{"compound": "a-Ta3N5", "system": "reaction Ta-N + NH3 → Ta-NH2 + H-N of one molecule with one Ta-N bond, lowest located in a site search for this bond type", "method": "rev-vdW-DF2 on r2SCAN+rVV10 geometries", "remark": "barely checked against measurements; a learned potential made the glass; probably about 0.2 eV too low, to judge by coupled cluster on molecules; the search is unsure in glasses with a metal; the molecule may have easier ways to react; the attacked bond doesn't fully break", "energy of the transition state with respect to the separated reactants (free molecule and glass) [eV]": 0.54}
{"compound": "silicon-rich hydrogenated amorphous silicon nitride (SiN:H) with 13% H (modelled as Si52N56H16)", "system": "reaction Si-Si + HCl → Si-Cl + H-Si of one molecule with one Si-Si bond, at one 2.43 Å bond picked for a low transition state, with the attacked Si bonded to 3 N and 1 Si, and the leaving Si to 1 H, 2 N and 1 Si at angles of 106°, 110° and 117° to the bond", "method": "rev-vdW-DF2 on r2SCAN+rVV10 geometries", "remark": "barely checked against measurements; the glass is a bond-switching model; probably about 0.2 eV too low, to judge by coupled cluster on molecules; the highest of 2 saddles; the attacked bond doesn't fully break; a higher saddle may lie on the way", "energy of the transition state with respect to the separated reactants (free molecule and glass) [eV]": 0.81, "transition-state energy above the molecule's lowest state beside the bond [eV]": 1.24}
{"compound": "a-Nb2O5", "system": "reaction Nb-O + NH3 → Nb-NH2 + H-O of one molecule with one Nb-O bond, one site chosen for a low-lying TS, d(Nb–O) = 1.84 Å, ∠Nb–O–Nb = 132°, 5 O on the attacked Nb, 2 Nb on the leaving O", "method": "PBE0-D3(BJ) on r2SCAN+rVV10 geometries", "remark": "barely checked against measurements; a learned potential made the glass; other bonds change too; probably about 0.2 eV too low, to judge by coupled cluster on molecules; the search is unsure in glasses with a metal", "energy of the transition state with respect to the separated reactants (free molecule and glass) [eV]": -0.19, "transition-state energy above the molecule's lowest state beside the bond [eV]": 1.26}
{"compound": "a-Si4O5N2", "system": "reaction Si-N + H2 → Si-H + H-N of one molecule with one Si-N bond, lowest located in a site search for this bond type", "method": "PBE0-D3(BJ) on r2SCAN+rVV10 geometries", "remark": "barely checked against measurements; a learned potential made the glass; probably about 0.2 eV too low, to judge by coupled cluster on molecules", "energy of the transition state with respect to the separated reactants (free molecule and glass) [eV]": 1.16}
{"compound": "a-Y2O3", "system": "reaction Y-O + NH3 → Y-NH2 + H-O of one molecule with one Y-O bond, typical-bond average, N = 3", "method": "r2SCAN on r2SCAN+rVV10 geometries", "remark": "barely checked against measurements; a learned potential made the glass; probably about 0.2 eV too low, to judge by coupled cluster on molecules; the search is unsure in glasses with a metal; many such bonds gave no path; at some sites the attacked bond doesn't fully break; at some sites it includes a lasting rearrangement of the glass", "energy of the transition state with respect to the separated reactants (free molecule and glass) [eV]": 1.95}
{"compound": "organosilicate glass (SiCOH) with one methyl group to three Si (modelled as Si30C10O55H30)", "system": "reaction Si-CH3 + CH3OH → Si-OCH3 + CH4 of one molecule with one Si-CH3 bond, at one 1.84 Å bond picked as typical, with the attacked Si bonded to 3 O and 1 C, and the leaving C to 3 H and 1 Si at angles of 109°, 111° and 112° to the bond", "method": "r2SCAN on r2SCAN+rVV10 geometries", "remark": "barely checked against measurements; the glass is a bond-switching model; probably about 0.2 eV too low, to judge by coupled cluster on molecules", "energy of the transition state with respect to the separated reactants (free molecule and glass) [eV]": 1.85, "transition-state energy above the molecule's lowest state beside the bond [eV]": 1.96}
{"compound": "NH2/NH-terminated β-Si3N4(10-10) (4.5 NH2/nm², 4.5 NH/nm²)", "system": "etch step (*N)3Si(NH2) + HCl(g) → (*N)2SiCl(NH2) + *NH (HCl breaking the Si-N back bond), 1.32 nm² surface cell", "method": "HSE06-D3(BJ)//r2SCAN+rVV10", "remark": "r2SCAN+rVV10 missed its lab check on barriers; a higher saddle may lie on the way; the saddle covers only a later part of the step", "transition-state energy relative to the separated reactants [eV]": 0.75}
{"compound": "Ge(100)-(2×1) slab fully H-capped at the dimers, one H per dimer atom", "system": "etch step I(g) → I (on its neighbour Ge), with the surface's Ge-Ge (the named bond) parted, and Ge-H formed (the first reaction of I• near the Ge-Ge dimer bond of (*Ge)2(*GeH)GeI), 1.28 nm² surface cell", "method": "HSE06-D3(BJ)//r2SCAN+rVV10 with a ωB97M-V cluster correction", "remark": "r2SCAN+rVV10 missed its lab check on barriers; a barrierless path may exist; another bond may react more easily; semilocal DFT tends to lower or remove radicals' barriers; without the halogen atom's spin-orbit coupling", "transition-state energy relative to the separated reactants [eV]": -0.44}
{"compound": "silicon oxycarbide (amorphous, 9 at% C, 0 at% H, model formula Si42C10O64)", "system": "reaction Si-C + H2S → Si-SH + H-C of one molecule with one Si-C bond, local environment of one typical 1.89 Å bond: 2 O and 2 C around the attacked Si, 4 Si around the leaving C, whose remaining bonds make 82°, 112° and 120° with that bond", "method": "r2SCAN+rVV10", "remark": "barely checked against measurements; the glass is a bond-switching model; probably about 0.2 eV too low, to judge by coupled cluster on molecules", "energy of the transition state with respect to the separated reactants (free molecule and glass) [eV]": 3.28, "transition-state energy above the molecule's lowest state beside the bond [eV]": 3.69}
{"compound": "a-GeSe", "system": "reaction Ge-Ge + H2S → Ge-SH + H-Ge of one molecule with one Ge-Ge bond, typical-bond average, N = 3", "method": "r2SCAN+rVV10", "remark": "barely checked against measurements; a learned potential made the glass; probably about 0.2 eV too low, to judge by coupled cluster on molecules; many such bonds gave no path; at some sites the attacked bond doesn't fully break; at some sites it includes a lasting rearrangement of the glass", "energy of the transition state with respect to the separated reactants (free molecule and glass) [eV]": 1.60}
{"compound": "SiOCN glass (H atomic fraction 11%, model stoichiometry Si40O40N18C10H14)", "system": "reaction Si-C + CH3OH → Si-OCH3 + H-C of one molecule with one Si-C bond, lowest located in a site search for this bond type", "method": "r2SCAN on r2SCAN+rVV10 geometries", "remark": "barely checked against measurements; the glass is a bond-switching model; probably about 0.2 eV too low, to judge by coupled cluster on molecules", "energy of the transition state with respect to the separated reactants (free molecule and glass) [eV]": 0.78}
{"compound": "a-Zr2Al2O7", "system": "reaction Al-O + H2 → Al-H + H-O of one molecule with one Al-O bond, lowest located in a site search for this bond type", "method": "rev-vdW-DF2 on r2SCAN+rVV10 geometries", "remark": "barely checked against measurements; a learned potential made the glass; probably about 0.2 eV too low, to judge by coupled cluster on molecules; the search is unsure in glasses with a metal", "energy of the transition state with respect to the separated reactants (free molecule and glass) [eV]": 1.31}